At the ωB97M-V/SMD//B3LYP-D4 level, the aqueous cleavage of the Si-N bond of Si(NHSiH3)2F-NHSiH3 (a cluster model of silicon nitride) by water (helped by ethylenediamine) (3 further explicit waters, etchant at 1 mol/L, an alternative to the lowest path found, associative path) (remark: this method missed its lab check; ωB97M-V's Si-N barriers are far below those from measured etch rates) shows a Gibbs free energy barrier at 25 °C (largest rise from the reactants or any preceding minimum) of 43.2 kJ/mol.
At the r²SCAN ΔSCF on r²SCAN+rVV10 geometries level, a Cl atom (bonded to Ta) of intact adsorbed TaCl5 on amorphous HfO2 with a surface OH density of 6.7 nm⁻² (surface concentration Γ = 0.84 nm⁻²) (remark: not checked against measurements; one small patch, and a learned potential made the glass; a bond of the surface opens) shows a ΔE_b(Cl 2p3/2) relative to the Ta-bound Cl site in an isolated TaCl5 molecule (2.27 Å from its non-H neighbor) of -2.54 eV, an initial-state part of the Cl 2p3/2 shift (relative to Cl bonded to Ta in gaseous TaCl5, 2.27 Å from its heavy neighbour) of -1.72 eV and a final-state (screening) part of the Cl 2p3/2 shift (relative to Cl bonded to Ta in gaseous TaCl5, 2.27 Å from its heavy neighbour) of -0.82 eV.
At the optB88-vdW//rev-vdW-DF2 level, the decomposition HF* → F* + H* on the Si-terminated RhSi(011) slab (MnP prototype, axes b < a < c) (remark: not checked against measurements) shows a ΔE_r (each adsorbed species calculated separately) of -1.68 eV.
According to RPBE-D3//r²SCAN+rVV10, WF6 on bare wurtzite-structured ZnO(10-10) (molecular adsorption, coverage 0.75 nm⁻²) (remark: not checked against measurements; a bond of the surface opens) has a binding energy to the surface (negative if bound) of -1.39 eV.
According to r²SCAN+rVV10, the reaction O-H* + Ru(dmpd)2 → O-Ru(dmpd)* + Hdmpd (Ru(dmpd)2 = bis(2,4-dimethylpentadienyl)ruthenium) at a full inhibitor layer of acetic acid (bound by AcOH + OH* → C2H3O2* + H2O; 3.4 per nm²) on OH-terminated amorphous SiO2 (4.1 OH nm⁻²) (surface cell area 1.45 nm²) (remark: not checked against measurements; one patch of a glass that a learned potential made; the slab has a lower form) has a reaction energy to the adsorbed products, relative to the separated reactants of 0.43 eV and a reaction energy from the separated reactants to the separated products of 0.50 eV.
According to DFT-HSE06, interstitial Se inside the layer in free-standing monolayer WSe2 (2H) under 4% biaxial tension has a favoured charge state q for E_F in the middle of the gap of 0.00 e, a maximum stable defect charge q_max of 1 e and a most negative thermodynamically stable charge of 0.00 e.
According to PBE0-D3(BJ)/SMD//B3LYP-D4, Si-O bond breaking by HF(aq) plus H3O⁺(aq) in SiO2 modeled as a Si(OSiH3)2F-OSiH3 cluster (extra explicit H2O: 3, etchant: 1 mol/L, preassociated, mechanism: associative) (remark: this method missed its lab check; in ωB97M-V/SMD it lies below a neighboring minimum, so is no barrier from that side) has a free energy of the third transition state (Si-O bond breaking) with respect to the isolated reactants at 25 °C of 56.8 kJ/mol.
According to TASK on r²SCAN geometries, P63mc 4H-SiC with 1.56% substitution of Si by Te (7.6×10²⁰ cm⁻³) (periodic neutral impurity centers of 3m symmetry, hexagonal site with a first shell of 4 C, pristine r2SCAN lattice vectors, non-SOC calculation) (remark: not checked against measurements; another form is close in energy, and other methods may prefer it) has a dopant-induced shift of the lowest CBM sublevel of -1.267 eV, a spectral weight (split conduction band edge, lowest level) of 9 %, a conduction band edge shift ΔE_c on doping (second-lowest split level) of -0.037 eV, a spectral weight of the second-lowest sublevel of the split CBM of 66 %, a doping-induced shift of the third-lowest CBM sublevel of 0.076 eV and a spectral weight of the third-lowest level into which the conduction band edge splits of 19 %.
At the rev-vdW-DF2 level, a supported Ir_3 cluster on a single layer of WS2 (no reaction with the surface) (remark: the same calculation in r2SCAN+rVV10 missed its lab check) shows an energy of the heaped or upright form less the flat-lying form of -0.57 eV.
According to PBEsol + dilute-defect thermodynamics with r²SCAN vibrations, Ti on the Si site in titanium disilicide (Cmcm) (mult. 4, site sym. m2m, lowest such form obtained) (remark: not checked against measurements) has a log10 of the equilibrium defect site fraction (per lattice site) at 400 °C, on-stoichiometry of -15.4, a log10 of the equilibrium defect site fraction (per lattice site) at 400 °C, 0.2 at.% Si excess of -23.5 and a log10 of the equilibrium defect site fraction (per lattice site) at 400 °C, 0.2 at.% Ti excess of -2.7.
According to r²SCAN on r²SCAN+rVV10 geometries, a C atom (bonded to 2 H and 2 C; C-C 1.48 to 1.52 Å) of intact adsorbed butanal on amorphous Al2O3 with a surface OH density of 7.2 nm⁻² (surface concentration Γ = 0.90 nm⁻²) (remark: one small patch, and a learned potential made the glass; the surface is metastable, as it has a lower form; less sure, as electrons probably drifted into a level that the hole pulls down) has a Bader charge of C with the core hole (hole charge included) of -1.11 e and a Bader electrons gained by the adsorbate upon core-hole creation (overestimates the charge transfer) of 0.14.
At the CCSD(T)//ωB97X-D3(BJ) level, the polar dissociation of an isolated NH2OH molecule to H2NO⁺ and H⁻ by electron impact (parent molecule: hydroxylamine) (remark: not checked against measurements) shows a 0 K thermochemical threshold energy of 11.58 eV.